Computed values

elementary step CH3NH* + * → CH3N* + H* on Ru(10-11) by harmonic transition-state theory on r²SCAN+rVV10//rev-vdW-DF2 (remark: the same calculation in rev-vdW-DF2 missed its lab check on barriers) → log10 of the forward rate constant in s⁻¹ at 200 °C 7.5, log10 of the forward rate constant in s⁻¹ at 300 °C 8.5, log10 of the forward rate constant in s⁻¹ at 400 °C 9.3, log10 of the reverse reaction rate per site in s⁻¹ at unit coverages and 300 °C -0.3
reaction CoH* + H* → Co* + H2* on Si-terminated CoSi2(111) by harmonic transition-state theory on RPBE//rev-vdW-DF2 (remark: probably too high; only an estimate, as no saddle converged) → common logarithm of the rate constant of the forward reaction in s⁻¹ per site, at 200 °C and unit coverages 11.5, common logarithm of the rate constant of the forward reaction in s⁻¹ per site, at 300 °C and unit coverages 12.3, common logarithm of the rate constant of the forward reaction in s⁻¹ per site, at 400 °C and unit coverages 12.9, log10 of the reverse reaction rate per site in s⁻¹ at unit coverages and 300 °C 12.3
the reaction CHNH2* → NH2* + CH* on Si-terminated hexagonal MoSi2(10-11) by harmonic transition-state theory on optB88-vdW//rev-vdW-DF2 (remark: the same calculation in rev-vdW-DF2 missed its lab check on barriers) → log10 of the forward rate constant in s⁻¹ at 200 °C 7.4, log10 of the forward rate constant in s⁻¹ at 300 °C 8.4, log10 of the forward rate constant in s⁻¹ at 400 °C 9.2, log10 of the reverse reaction rate per site in s⁻¹ at unit coverages and 300 °C -2.1
reaction chain-C6* → CCCCC* + C* on Al/Sc-terminated Al3Sc(111), chain-C6: a chain of bare carbon atoms by harmonic transition-state theory on RPBE//rev-vdW-DF2 (remark: the surface itself rearranges) → log10 of the forward rate constant in s⁻¹ at 200 °C -5.0, log10 of the forward rate constant in s⁻¹ at 300 °C -1.9, log10 of the forward rate constant in s⁻¹ at 400 °C 0.3
the reaction Ta(NH)Br* → TaBr* + NH* on N-terminated ε-TaN(10-11) by harmonic transition-state theory on rev-vdW-DF2 (remark: this method missed its lab check on barriers; the saddle has no imaginary mode on a rigid slab) → log10 of the forward rate constant in s⁻¹ at 200 °C 4.2, log10 of the forward rate constant in s⁻¹ at 300 °C 5.7, log10 of the forward rate constant in s⁻¹ at 400 °C 6.7, log10 of the reverse reaction rate per site in s⁻¹ at unit coverages and 300 °C 7.9
dissociation of adsorbed Ni(PF3)3 into adsorbed Ni(PF3)2 and PF3 on the Si-terminated NiSi2(111) surface by harmonic transition-state theory on RPBE//rev-vdW-DF2 (remark: the saddle has no imaginary mode on a rigid slab) → log10 of the forward rate constant in s⁻¹ at 200 °C 10.6, log10 of the forward rate constant in s⁻¹ at 300 °C 10.9, log10 of the forward rate constant in s⁻¹ at 400 °C 11.1, log10 of the reverse reaction rate per site in s⁻¹ at unit coverages and 300 °C 8.2
reaction Rh(CH3CH(CH2)CH3)F2* → Rh(CH3CH(CH2)CH3)F* + F* on Al/Rh-terminated RhAl(110) by harmonic transition-state theory on r²SCAN+rVV10//rev-vdW-DF2 (remark: the same calculation in rev-vdW-DF2 missed its lab check on barriers; further bonds break past the saddle) → log10 of the forward rate constant in s⁻¹ at 200 °C 5.8, log10 of the forward rate constant in s⁻¹ at 300 °C 7.1, log10 of the forward rate constant in s⁻¹ at 400 °C 8.0, log10 of the reverse reaction rate per site in s⁻¹ at unit coverages and 300 °C 4.2
formation of OH* and Cl* from HCl* and O* on the Si-terminated IrSi (011) facet in the b < a < c cell setting by harmonic transition-state theory on r²SCAN+rVV10//rev-vdW-DF2 (remark: the same calculation in rev-vdW-DF2 missed its lab check on barriers) → common logarithm of the rate constant of the forward reaction in s⁻¹ per site, at 200 °C and unit coverages 11.5, common logarithm of the rate constant of the forward reaction in s⁻¹ per site, at 300 °C and unit coverages 11.8, common logarithm of the rate constant of the forward reaction in s⁻¹ per site, at 400 °C and unit coverages 12.0, log10 of the reverse reaction rate per site in s⁻¹ at unit coverages and 300 °C -10.5
reaction AlH2(acac)* → AlH(acac)* + H* on Al-terminated RuAl(100), acac: acetylacetonate by harmonic transition-state theory on rev-vdW-DF2 (remark: this method missed its lab check on barriers) → log10 of the forward rate constant in s⁻¹ at 200 °C 7.1, log10 of the forward rate constant in s⁻¹ at 300 °C 8.2, log10 of the forward rate constant in s⁻¹ at 400 °C 9.1, log10 of the reverse reaction rate per site in s⁻¹ at unit coverages and 300 °C 10.0, log10 of the fraction of gas-phase collisions with the surface that lead to reaction at 300 °C 0.0
reaction of Ti(N(CH3)2)2Cl2* with Al(CH3)2* to form Ti(N(CH3)2)2Cl* and Al(CH3)2Cl* on Al-terminated Al3Ti(110) by harmonic transition-state theory on optB88-vdW//rev-vdW-DF2 (remark: the same calculation in rev-vdW-DF2 missed its lab check on barriers; further bonds break past the saddle) → common logarithm of the rate constant of the forward reaction in s⁻¹ per site, at 200 °C and unit coverages 5.8, common logarithm of the rate constant of the forward reaction in s⁻¹ per site, at 300 °C and unit coverages 6.9, common logarithm of the rate constant of the forward reaction in s⁻¹ per site, at 400 °C and unit coverages 7.7
CHNC* dissociation into CH* and CN* on Ir(111) by harmonic transition-state theory on RPBE//rev-vdW-DF2 → log10 of the forward rate constant in s⁻¹ at 200 °C 3.8, log10 of the forward rate constant in s⁻¹ at 300 °C 5.4, log10 of the forward rate constant in s⁻¹ at 400 °C 6.6, log10 of the reverse reaction rate per site in s⁻¹ at unit coverages and 300 °C -0.6
AlH3Cl* + NiCl* -> AlH2Cl* + NiHCl* on Al/Ni-terminated NiAl (110) by harmonic transition-state theory on r²SCAN+rVV10//rev-vdW-DF2 (remark: the same calculation in rev-vdW-DF2 missed its lab check on barriers) → common logarithm of the rate constant of the forward reaction in s⁻¹ per site, at 200 °C and unit coverages 9.8, common logarithm of the rate constant of the forward reaction in s⁻¹ per site, at 300 °C and unit coverages 10.4, common logarithm of the rate constant of the forward reaction in s⁻¹ per site, at 400 °C and unit coverages 10.9, log10 of the reverse reaction rate per site in s⁻¹ at unit coverages and 300 °C 8.4